{"formula": "IrRh6Zn", "sg": "P4/mmm", "case": "Cu substituting for Rh (next to 4 Ir and 8 Rh), 1 in 24", "xc": "HSE06", "density of states within about 0.4 eV of the Fermi level [states/eV per atom]": 0.602}